Simulation summary

interstitial H in amorphous InGaZnO4 of low density (4.75 g/cm³), charge -1, with H bonded to In at 1.75 Å, and 2.77 Å from the nearest O by DFT (r2SCAN) (remark: a learned potential made the glass; this method's wavenumbers just missed their lab check) => highest harmonic wavenumber of H 1660 cm-1, Bader charge of H -0.38 e
interstitial H in amorphous Ga-Zn-O with an Ga/Zn atomic ratio of 1/1, charge -1, with H bonded to Ga at 1.55 Å, Zn at 2.11 Å, and 2.31 Å from the nearest O by DFT (r2SCAN) (remark: a learned potential made the glass; this method's wavenumbers just missed their lab check) => highest harmonic wavenumber of H 1990 cm-1, Bader charge of H -0.41 e
substitutional hydrogen on an oxygen site, H_O, in amorphous indium gallium zinc oxide (In:Ga:Zn = 4:1:1), charge +1, with H bonded to Ga at 1.69 Å, In at 2.08 Å, and 2.53 Å from the nearest O by DFT (r2SCAN) (remark: a learned potential made the glass; this method's wavenumbers just missed their lab check) => highest harmonic wavenumber of H 1419 cm-1, Bader charge of H -0.48 e
interstitial H in amorphous In-Zn-O with an In/Zn atomic ratio of 1/1, charge -1, with H bonded to In at 1.95 Å, In at 1.96 Å, and 2.40 Å from the nearest O by DFT (r2SCAN) (remark: a learned potential made the glass; this method's wavenumbers just missed their lab check) => highest harmonic wavenumber of H 1177 cm-1, Bader charge of H -0.44 e
substitutional hydrogen on an oxygen site, H_O, in amorphous indium gallium zinc oxide (In:Ga:Zn = 3:1:2), charge -1, with H bonded to In at 1.83 Å, Zn at 1.99 Å, and 2.49 Å from the nearest O by DFT (r2SCAN) (remark: a learned potential made the glass; this method's wavenumbers just missed their lab check) => highest harmonic wavenumber of H 1439 cm-1, Bader charge of H -0.45 e
V_O+H complex in a-InZnO with In:Zn = 1:3, charge +1, with H bonded to Zn at 1.78 Å, In at 1.90 Å, and 2.74 Å from the nearest O by DFT (r2SCAN) (remark: a learned potential made the glass; this method's wavenumbers just missed their lab check) => highest harmonic wavenumber of H 1360 cm-1, Bader charge of H -0.45 e
V_O+H complex in a-InGaO with In:Ga = 2:1, charge +1, with H bonded to Ga at 1.90 Å, In at 1.95 Å, In at 2.43 Å, and 2.47 Å from the nearest O by DFT (r2SCAN) (remark: a learned potential made the glass; this method's wavenumbers just missed their lab check) => highest harmonic wavenumber of H 1183 cm-1, Bader charge of H -0.49 e
interstitial H in amorphous In-Ga-Zn oxide (In:Ga:Zn = 2:3:1), charge -1, with H bonded to In at 1.74 Å, and 2.54 Å from the nearest O by DFT (r2SCAN) (remark: a learned potential made the glass; this method's wavenumbers just missed their lab check) => highest harmonic wavenumber of H 1667 cm-1, Bader charge of H -0.37 e
interstitial H in amorphous In-Ga-O with an In/Ga atomic ratio of 3/1, charge -1, with H bonded to In at 1.80 Å, In at 1.93 Å, and 2.34 Å from the nearest O by DFT (r2SCAN) (remark: a learned potential made the glass; this method's wavenumbers just missed their lab check) => highest harmonic wavenumber of H 1790 cm-1, Bader charge of H -0.43 e
interstitial H in amorphous Ga-Zn oxide (Ga:Zn = 2:1), charge -1, with H bonded to Ga at 1.55 Å, and 2.37 Å from the nearest O by DFT (r2SCAN) (remark: a learned potential made the glass; this method's wavenumbers just missed their lab check) => highest harmonic wavenumber of H 2038 cm-1, Bader charge of H -0.42 e
interstitial H in amorphous In-Ga-Zn oxide (In:Ga:Zn = 5:1:6), charge -1, with H bonded to Zn at 1.67 Å, Zn at 1.72 Å, and 2.71 Å from the nearest O by DFT (r2SCAN) (remark: a learned potential made the glass; this method's wavenumbers just missed their lab check) => highest harmonic wavenumber of H 1537 cm-1, Bader charge of H -0.44 e
interstitial H in amorphous In-Ga oxide (In:Ga = 1:5), charge -1, with H bonded to Ga at 1.53 Å, and 2.43 Å from the nearest O by DFT (r2SCAN) (remark: a learned potential made the glass; this method's wavenumbers just missed their lab check) => highest harmonic wavenumber of H 2072 cm-1, Bader charge of H -0.40 e
H interstitial in amorphous In-Ga-Zn-O (In:Ga:Zn = 2:2:1), charge -1, with H bonded to In at 1.80 Å, In at 1.85 Å, Zn at 2.21 Å, and 2.49 Å from the nearest O by DFT (r2SCAN) (remark: a learned potential made the glass; this method's wavenumbers just missed their lab check) => highest harmonic wavenumber of H 1886 cm-1, Bader charge of H -0.45 e
V_O+H complex in a-InZnO with In:Zn = 1:2, charge -1, with H bonded to In at 1.79 Å, In at 2.16 Å, In at 2.44 Å, and 2.60 Å from the nearest O by DFT (r2SCAN) (remark: a learned potential made the glass; this method's wavenumbers just missed their lab check) => highest harmonic wavenumber of H 1564 cm-1, Bader charge of H -0.47 e
H interstitial in amorphous Ga2O3, charge -1, with H bonded to Ga at 1.64 Å, Ga at 1.65 Å, and 2.19 Å from the nearest O by DFT (r2SCAN) (remark: a learned potential made the glass; this method's wavenumbers just missed their lab check) => highest harmonic wavenumber of H 2008 cm-1, Bader charge of H -0.48 e
interstitial H in amorphous In-Ga-Zn oxide (In:Ga:Zn = 1:2:1), charge -1, with H bonded to Zn at 1.59 Å, Ga at 1.79 Å, and 2.53 Å from the nearest O by DFT (r2SCAN) (remark: a learned potential made the glass; this method's wavenumbers just missed their lab check) => highest harmonic wavenumber of H 1749 cm-1, Bader charge of H -0.45 e
substitutional hydrogen on an oxygen site, H_O, in amorphous indium gallium zinc oxide (In:Ga:Zn = 2:1:3), charge +1, with H bonded to Zn at 1.74 Å, Zn at 1.76 Å, In at 2.27 Å, and 2.72 Å from the nearest O by DFT (r2SCAN) (remark: a learned potential made the glass; this method's wavenumbers just missed their lab check) => highest harmonic wavenumber of H 1373 cm-1, Bader charge of H -0.49 e
O vacancy filled by one H in amorphous In2O3, charge +1, with H bonded to In at 1.85 Å, In at 2.02 Å, and 2.58 Å from the nearest O by DFT (r2SCAN) (remark: a learned potential made the glass; this method's wavenumbers just missed their lab check) => highest harmonic wavenumber of H 1575 cm-1, Bader charge of H -0.47 e
an O vacancy holding one H in amorphous In-Ga-Zn oxide (In:Ga:Zn = 2:1:2), charge +1, with H bonded to Ga at 1.60 Å, In at 2.16 Å, and 2.75 Å from the nearest O by DFT (r2SCAN) (remark: a learned potential made the glass; this method's wavenumbers just missed their lab check) => highest harmonic wavenumber of H 1703 cm-1, Bader charge of H -0.44 e
substitutional hydrogen on an oxygen site, H_O, in amorphous indium gallium zinc oxide (In:Ga:Zn = 3:2:1), charge +1, with H bonded to In at 1.80 Å, In at 2.36 Å, and 2.77 Å from the nearest O by DFT (r2SCAN) (remark: a learned potential made the glass; this method's wavenumbers just missed their lab check) => highest harmonic wavenumber of H 1494 cm-1, Bader charge of H -0.42 e
V_O+H complex in a-InZnO with In:Zn = 1:5, charge +1, with H bonded to Zn at 1.82 Å, In at 2.04 Å, and 2.69 Å from the nearest O by DFT (r2SCAN) (remark: a learned potential made the glass; this method's wavenumbers just missed their lab check) => highest harmonic wavenumber of H 1044 cm-1, Bader charge of H -0.50 e
substitutional hydrogen on an oxygen site, H_O, in amorphous indium gallium zinc oxide (In:Ga:Zn = 1:4:1), charge -1, with H bonded to Zn at 1.68 Å, Ga at 1.73 Å, and 2.42 Å from the nearest O by DFT (r2SCAN) (remark: a learned potential made the glass; this method's wavenumbers just missed their lab check) => highest harmonic wavenumber of H 1619 cm-1, Bader charge of H -0.49 e
interstitial H in amorphous In-W-O with an In/W atomic ratio of 14/1, charge -1, with H bonded to In at 1.83 Å, In at 1.83 Å, In at 2.38 Å, and 2.38 Å from the nearest O by DFT (r2SCAN) (remark: a learned potential made the glass; this method's wavenumbers just missed their lab check) => highest harmonic wavenumber of H 1800 cm-1, Bader charge of H -0.44 e
interstitial H in amorphous Ga-Zn-O with an Ga/Zn atomic ratio of 5/1, charge -1, with H bonded to Ga at 1.68 Å, Ga at 1.81 Å, and 2.44 Å from the nearest O by DFT (r2SCAN) (remark: a learned potential made the glass; this method's wavenumbers just missed their lab check) => highest harmonic wavenumber of H 1535 cm-1, Bader charge of H -0.47 e
substitutional hydrogen on an oxygen site, H_O, in amorphous indium gallium zinc oxide (In:Ga:Zn = 5:1:3), charge -1, with H bonded to Zn at 1.73 Å, In at 1.96 Å, and 2.51 Å from the nearest O by DFT (r2SCAN) (remark: a learned potential made the glass; this method's wavenumbers just missed their lab check) => highest harmonic wavenumber of H 1309 cm-1, Bader charge of H -0.47 e
interstitial H in amorphous Ga-Zn-O with an Ga/Zn atomic ratio of 1/5, charge -1, with H bonded to Zn at 1.61 Å, Ga at 1.72 Å, and 2.46 Å from the nearest O by DFT (r2SCAN) (remark: a learned potential made the glass; this method's wavenumbers just missed their lab check) => highest harmonic wavenumber of H 1788 cm-1, Bader charge of H -0.44 e
substitutional hydrogen on an oxygen site, H_O, in amorphous indium gallium zinc oxide (In:Ga:Zn = 1:1:4), charge -1, with H bonded to In at 1.85 Å, Zn at 1.87 Å, and 2.56 Å from the nearest O by DFT (r2SCAN) (remark: a learned potential made the glass; this method's wavenumbers just missed their lab check) => highest harmonic wavenumber of H 1420 cm-1, Bader charge of H -0.46 e
an O vacancy holding one H in amorphous Ga-Zn oxide (Ga:Zn = 1:2), charge -1, with H bonded to Zn at 1.53 Å, and 2.73 Å from the nearest O by DFT (r2SCAN) (remark: a learned potential made the glass; this method's wavenumbers just missed their lab check) => highest harmonic wavenumber of H 1857 cm-1, Bader charge of H -0.36 e
an O vacancy holding one H in amorphous In-Ga oxide (In:Ga = 1:2), charge -1, with H bonded to Ga at 1.70 Å, In at 1.99 Å, and 2.50 Å from the nearest O by DFT (r2SCAN) (remark: a learned potential made the glass; this method's wavenumbers just missed their lab check) => highest harmonic wavenumber of H 1557 cm-1, Bader charge of H -0.51 e